Computed values

| Crystal | Space group | Case | Functional | Remark | Result |
|---|---|---|---|---|---|
| trigonal Ba1 P2 Pd2 Sr1 | P-3m1 | (11-20) facet, film thickness 8.3 Å | mBEEF | doubtful: it includes the strain energy of another functional's geometry | surface energy σ 0.87 J/m2 |
| Sc2Sb | - | (101) film, about 7 Å thick, with Cu for the outermost Sc | OFR2 | - | workfunction 4.25 eV |
| AuSn4 | - | (001) film, about 10 Å thick, with Sb for the outermost Sn | PBEsol | - | average nearest-neighbor distance ⟨dNN⟩ 2.791 angstrom; z_max − z_min of the atomic positions 8.586 angstrom; distance from a substituent to the closest unsubstituted atom of the slab 2.721 angstrom |
| monoclinic As4 Hf2 Pd4 Ti1 | Pm | Si atom occupying an As lattice site (next to 2 Hf, 4 Pd and 1 Ti), substitution level 1/16 | r²SCAN | - | cell length a 6.471 angstrom; unit-cell parameter b 3.856 angstrom; cell length c 7.675 angstrom; average distance from the dopant site to its 7 nearest neighbors 2.608 angstrom; relative variation of the volume per atom -0.286 % |
| orthorhombic Ba1 S2 Sr1 Te2 Zr1 | Cmcm | - | N12 | - | E_form -1.55 eV per atom |
| tetragonal Cr1 N5 Ti2 Zr2 | I4/mmm | - | r²SCAN | - | magnetic moment per atom 0.29 Bohr magnetons per atom |
| Rh7In3 | P-1 | neutral In vacancy (next to 12 Rh), 30-atom cell, In-rich | HSE06 | doubtful: it includes the strain energy of another functional's geometry | formation enthalpy 4.22 eV |
| AlGaSSe2 | Cc | - | r²SCAN | - | shear sound speed (polycrystalline) 2.397 km s⁻¹; Debye temperature derived from elastic moduli 272.8 K |